ωB97M-V//PBE0-D3(BJ) predicts that the gas-phase reaction Cu(hfac)2 → Cu(CF3C(O)CHCO)(hfac) + CF3 (hfac: hexafluoroacetylacetonate) (remark: not checked against measurements) has a molar reaction enthalpy at 298 K of 305.7 kJ mol⁻¹.
ωB97M-V//PBE0-D3(BJ) predicts that the gas-phase reaction MoEt6 → MoHEt5 + C2H4 (remark: not checked against measurements) has an enthalpy change of the reaction at 298 K of 53.3 kJ mol⁻¹, a reaction free energy at 298 K and 1 bar of 3 kJ mol⁻¹, a reaction free energy at 500 K and 1 bar of -33 kJ mol⁻¹ and a reaction free energy at 700 K and 1 bar of -68 kJ mol⁻¹.
r2SCAN-D4//PBE0-D3(BJ) predicts that the gas-phase reaction InEt3 → InHEt2 + C2H4 (remark: not checked against measurements) has an enthalpy change of the reaction at 298 K of 102.1 kJ mol⁻¹.
PW6B95-D3(BJ)//ωB97X-D3(BJ) gives the bimolecular gas-phase O-transfer step from VOCl3 + CO to VCl3 + CO2 (remark: the same calculation in ωB97M-V missed its lab check on transition metals' reaction enthalpies) a ΔH of reaction at 298 K of -58.9 kJ mol⁻¹.
PBE0-D3(BJ)//ωB97X-D3(BJ) predicts that the gas-phase oxidative addition IrCp(CO) + HCl → IrHCpCl(CO) (remark: the same calculation in ωB97M-V missed its lab check on transition metals' reaction enthalpies; strong spin-orbit coupling is left out) has a ΔH of reaction at 298 K of -232.3 kJ mol⁻¹.
ωB97M(2)//PBE0-D3(BJ) gives the gas-phase reaction TaCl5 + H2S → TaCl4(SH) + HCl (remark: not checked against measurements) an enthalpy change of the reaction at 298 K of 21.9 kJ mol⁻¹.
CCSD(T)//PBE0-D3(BJ) gives the gas-phase reaction CH3CH(CH3)NCHCH3 → CH3CHCH2 + CH3CHNH (remark: not checked against measurements) a molar reaction enthalpy at 298 K of 89.0 kJ mol⁻¹.
CCSD(T)//ωB97X-D3(BJ) gives the gas-phase reaction HfCpCl3 + B(OH)(OSiH3)2 → Hf(OB(OSiH3)2)Cl3 + CpH (second reactant: a molecular model of boron's hydroxyl; surface modeled: silica) (remark: not checked against measurements) a ΔH of reaction at 298 K of 29.3 kJ mol⁻¹.